Simulation summary

| crystal | symmetry | system | functional | remark | result |
|---|---|---|---|---|---|
| Mo2S3Te | C2/m | nanosheet, number of layers: 2 | HSE06+D3 | - | theoretical smallest valence-to-conduction band gap at the same k-point 1.889 eV |
| Mn5Si3-type Y5Si3 | - | Pd substituting for Y (Pd_Y) (8-fold site), doped with 10% palladium | r²SCAN | - | density of states within about 0.4 eV of the Fermi energy 0.558 states/eV per atom |
| BaNi3P2 (100) | C2/m | 19.8 Å thick | r²SCAN | - | density of states within about 0.2 eV of the Fermi energy 0.696 states/eV per atom |
| TiPtO4 | I41md | - | HSE06 | - | electron effective mass m* 0.91 m_0 |
| Sc3ZnGa3Ge2 (10-10) | P-62m | 11.8 Å thick | LDA | doubtful: it includes the strain energy of another functional's geometry | surface energy γ 1.21 J/m^2 |
| Al5Se8 | - | (001)-oriented film, approximately 10 Å thick, with S on the outermost Se sites | HSE06 | - | workfunction 5.79 eV |
| Ti2InN | - | (11-20)-oriented film, about 9 Å thick, orientation given in the ordered crystal's axes, with gallium in place of the outermost indium | PBEsol | - | workfunction 3.52 eV |
| CaZrO3 | - | (010)-oriented film, about 10 Å thick, orientation given in the ordered crystal's axes, with zinc in place of the outermost calcium | PBEsol | - | electron affinity 3.79 eV |